Calculated properties

Pb6 S5 Te1 (#12)
functional: rev-vdW-DF2
formation enthalpy: -0.7 eV per atom

Fe2 Ge4 Ir1 Ru1 Sr2 (#21)
functional: LDA
remark: doubtful: it includes the strain energy of another functional's geometry
formation enthalpy: -0.4 eV per atom

SrPd2Ga (R-3m)
functional: LDA
formation enthalpy: -0.7 eV per atom

Be2Zn2TeS3 (Pm)
functional: r²SCAN+SOC
formation enthalpy: -0.9 eV per atom

Sc2InAlN4 (Pm)
functional: MS2
remark: doubtful: it includes the strain energy of another functional's geometry
formation enthalpy: -1.2 eV per atom

Al2 Ba2 Se5 (#164)
functional: RPA@r²SCAN
formation enthalpy: -1.5 eV per atom

ordered Cs₂S₀.₅Se₀.₅ (#166)
functional: LDA
remark: doubtful: it includes the strain energy of another functional's geometry
formation enthalpy: -1.1 eV per atom

RuNiCuAl3 (P4mm)
functional: r2SCAN
formation enthalpy: -0.6 eV per atom

Cs2 Ge1 S3 (#12)
functional: LDA
formation enthalpy: -1.1 eV per atom

BaSrBiTaO6 (Cm)
functional: r2SCAN
formation enthalpy: -2.8 eV per atom

Al5 Cu1 Y3 (#189)
functional: PET-MAD-S 1.6 (machine-learned potential)
formation enthalpy: -0.5 eV per atom

W5Ti3 (Pm)
functional: PBEsol+SOC
remark: doubtful: it includes the strain energy of another functional's geometry
formation enthalpy: 0.1 eV per atom

Al3 As2 P1 (#119)
functional: RPA@r²SCAN
formation enthalpy: -0.7 eV per atom

C1 Li1 Ti2 (#160)
functional: r2SCAN
formation enthalpy: -0.4 eV per atom

Ca1 Pd7 (#225)
functional: PBEsol
formation enthalpy: -0.3 eV per atom

Al2 Bi2 Ga1 In1 P2 (#38)
functional: optB86b-vdW
remark: doubtful: it includes the strain energy of another functional's geometry
formation enthalpy: -0.1 eV per atom